Computed values

Formula  Space group  Method  Magnetic moment [μB per atom]
Fe2Co3NiGe2  Pn-3m  r2SCAN  1.40